Calculated properties

Formula & Symmetry & Case & Method & Remark & Work function [eV] \\
\hline
TaCoAl2 & P4/mmm, #123 & (110) facet, 8.0 Å thick layer & HSE06 & doubtful & 4.45 \\
Sc2Cu2Sn & Cmmm, #65 & (110) facet, 11.8 Å thick layer & HISS & - & 3.33 \\
Ti4GaGeN2 & P-6m2, #187 & (11-20) facet, 4.5 Å thick layer & LDA & - & 3.53 \\
MoNi8 & I4/mmm, #139 & (100) facet, 7.4 Å thick layer & r2SCAN & doubtful & 4.69 \\
Ti2Pd2Sn & R-3m, #166 & (10-11) facet, 3.7 Å thick layer & HSE06 & - & 3.80 \\
MgNiSn2 & Cmmm, #65 & (100) facet, 11.5 Å thick layer & HSE06 & - & 4.18 \\
MgCoAs & Pnma, #62 & (010) facet, 7.9 Å thick layer & r2SCAN & - & 4.27 \\
orthorhombic SrNbO3 & - & (100) facet, 11.3 Å thick layer & r2SCAN+rVV10 & - & 2.87 \\
Ag4Zn5 & - & film with its surfaces parallel to the (100) planes, approximately 8 Å thick, {110} in cubic notation & PBEsol & - & 4.22 \\
Mn3Co & - & film with its surfaces parallel to the (0001) planes, ~8 Å thick, outermost Co replaced by Ru & v2-sregTM & - & 5.13 \\
CoCu2 & P2/m & (001) surface, 18.5 Å film & r2SCAN & - & 4.90 \\
Y2ZrAs3 & I4/mmm, #139 & (001) facet, 16.8 Å thick layer & PBEsol & - & 3.41 \\
AgCu3 & Imma, #74 & (001) facet, 22.1 Å thick layer & PBEsol & - & 4.49 \\
RuPt & R-3m, #166 & (11-20) facet, 4.1 Å thick layer & MS-PBEl & - & 4.91 \\
Zr3SiO & Cmcm & (100) surface, 7.0 Å film & HSE06 & - & 3.03 \\
RuIrNi2Al4 & R-3m, #166 & (11-20) facet, 10.4 Å thick layer & PBEsol & - & 4.93 \\
AuZn5 & P-62m, #189 & (10-10) facet, 16.5 Å thick layer & PBEsol & - & 3.86 \\
PdCu4Zn5 & P4/mmm, #123 & (110) facet, 6.3 Å thick layer & PBEsol & doubtful: the cells may differ in a second way, such as a distortion that only some of them made, so their differences needn't come from the stated change & 4.75 \\
MgCoB & P4/nmm, #129 & (100) facet, 10.5 Å thick layer & r2SCAN & - & 4.16 \\
Zr5TaZn4 & P4/mmm, #123 & (110) facet, 7.1 Å thick layer & r2SCAN & - & 4.11 \\
InTeS2 & R-3m, #166 & (10-10) facet, 5.4 Å thick layer & HSE06 & - & 5.26 \\
BaGa3 & P63/mmc & (10-11) surface, 14.5 Å film & HSE06 & - & 3.55 \\
Sc4PdIn3 & P4/mmm, #123 & (110) facet, 4.6 Å thick layer & r2SCAN & - & 3.60 \\
UMn4P2 & P42/mnm, #136 & (100) facet, 7.0 Å thick layer & PBEsol & doubtful & 4.67 \\